Simulation summary

crystal, space group, system, theory, density of states within about 0.2 eV of the Fermi energy [states/eV per atom]
RuCuAl4, R-3m, "(11-20) surface, 8.1 Å film", r²SCAN, 0.433